Simulation summary

Within PET-MAD-S 1.6 (machine-learned potential), monoclinic HfLi<sub>2</sub>Se<sub>5</sub>Sr<sub>2</sub> (space group C2/m) is found to have a lowest optical-branch frequency at the BZ center (negative for an imaginary mode) of 39.04 1/cm.
trigonal BaHMgSb (space group P3m1) was studied in DD-r2SCANH, where its calculated VBM–CBM gap equals 2.64 eV.